Simulation summary

Ti2RuO6 [P-421m] | r2SCAN+U | density 5.14 g/cm³ | signed distance to the hull of all other phases (positive above) 29 meV atom⁻¹